Computed values

Pnma SrCaSi(001) on F-43m AlP(100) by r2SCAN+rVV10 -> shortest distance across 2.23 Å, interface dipole -3.22 eV